interstitial rhodium impurity in amorphous hydrogenated carbon (a-C:H, 36% H), in charge state -1, EF = (E_VBM + E_CBM)/2, averaged over the most favourable site per cell by PBEsol on r²SCAN geometries (remark: not checked against measurements; the glass is a bond-switching model; the glass settled further in some cells) → insertion energy relative to bulk Rh 2.25 eV, solution energy relative to a free rhodium atom -4.42 eV
GaN, Mn-N pair (Mn_Ga–N_i), charge -1, spin 2, about Cs symmetry, nucleus: Ga with 4 N at 1.91 to 1.97 Å, 3.26 Å from the atom with the most spin by HSE06 (remark: the isotropic part lacks core polarization) → principal value of A(⁶⁹Ga) closest to zero 6.00 MHz, middle principal value of A(⁶⁹Ga) by magnitude 6.89 MHz, ⁶⁹Ga principal hyperfine coupling constant (largest in magnitude) 8.48 MHz
the reactant complex of the gas-phase protolysis Sn(CH3)2(OH)2 + H2O → Sn(CH3)(OH)3 + CH4, singlet by ωB97X-D3(BJ) → molar entropy at 298 K and 1 bar referenced to the isolated reactants -132.3 J/(mol K), net charge of the first reactant fragment from Hirshfeld population analysis 0.01 e
gas-phase oxidative addition of HF to RhCl3 to form RhHCl3F by PBE0-D3(BJ)//ωB97X-D3(BJ) (remark: the same calculation in ωB97M-V missed its lab check on activation energies; a ground state's spin is unsure; part of the path wasn't followed, so the barrier may be higher) → activation enthalpy at 298 K relative to the separated reactants on the triplet surface 147.4 kJ mol⁻¹